| Crystal | System | Method | Eckart tunneling correction factor for the highest transition state at 100 °C | Eckart tunneling correction factor for the highest transition state at 200 °C | Eckart tunneling correction factor for the highest transition state at 300 °C | Eckart tunneling correction factor for the highest transition state at 400 °C |
|---|---|---|---|---|---|---|
| gas-phase ligand exchange Ru(CH<sub>2</sub>CHCH<sub>2</sub>)<sub>2</sub>(1,5-cyclooctadiene) + Si<sub>2</sub>H<sub>6</sub> → RuH(CH<sub>2</sub>CHCH<sub>2</sub>)(1,5-cyclooctadiene) + CH<sub>2</sub>CHCH<sub>2</sub>SiH<sub>2</sub>SiH<sub>3</sub> | cod: 1,5-cyclooctadiene | ωB97M-V//ωB97X-D3(BJ) | 1 | 1 | 1 | 1 |
| ligand redistribution Pt(CH<sub>2</sub>CHCH<sub>2</sub>)<sub>2</sub>(g) + Ga(CH<sub>3</sub>)<sub>3</sub>(g) → Pt(CH<sub>2</sub>CHCH<sub>2</sub>)(CH<sub>3</sub>)(g) + Ga(CH<sub>2</sub>CHCH<sub>2</sub>)(CH<sub>3</sub>)<sub>2</sub>(g) | - | ωB97M-V//ωB97X-D3(BJ) | 1 | 1 | 1 | 1 |
| gas-phase protolysis TaH3Cp2 + HBr → TaH2Cp2Br + H2 | - | ωB97M-V//ωB97X-D3(BJ) | 1.2 | 1.1 | 1.1 | 1.1 |
| reaction of Ta(OH)<sub>2</sub>F<sub>3</sub> with H<sub>2</sub>O to form Ta(OH)<sub>3</sub>F<sub>2</sub> and HF in the gas phase | - | ωB97M-V//ωB97X-D3(BJ) | 1 | 1 | 1 | 1 |
| gas-phase protolysis Pt(acac)2 + CH3CH(CH3)OH → Pt(CH3CH(CH3)O)(acac) + Hacac | Hacac: acetylacetone (enol), acac: acetylacetonate | ωB97M-V//ωB97X-D3(BJ) | 1 | 1 | 1 | 1 |
| reaction of B(CH<sub>3</sub>)(NH<sub>2</sub>)<sub>2</sub> with NH<sub>3</sub> to form B(NH<sub>2</sub>)<sub>3</sub> and CH<sub>4</sub> in the gas phase | - | ωB97M-V//ωB97X-D3(BJ) | 12 | 3.4 | 2.2 | 1.7 |